At the r²SCAN+rVV10 level, a gain peak (mostly the rock of CH3 bonded to N; the lower in wavenumber of 2 such) in the infrared difference spectrum (after less before, reacting groups only, field normal to the surface, 20 cm-1 line width) of the step O-H* + SiMe3(NMe2) → O-SiMe2(NMe2)* + CH4 on amorphous SiO2 with a surface OH density of 4.1 nm⁻² (cell area 1.5 nm²) (remark: such values missed their lab check in r2SCAN+rVV10; one small patch, and a learned potential made the glass; noisy force constants; the product may have lower forms) shows a harmonic wavenumber of 1189 1/cm. According to r²SCAN+rVV10, the band of the scissor of NH2 bonded to Si (2 modes per cell) at the reacting site after the step N-H* + SiMe3(NMe2) → N-SiMe3* + HNMe2 on (2×1)-reconstructed Si(100) surface with each dimer capped by one NH2 and one H and all NH2 on the same side of the row (cell area 1.2 nm²) (remark: the product may have lower forms) has a harmonic freq. (intensity-weighted avg.) of 1568 1/cm and a ν̃_harm with H replaced by ²H of 1159 1/cm.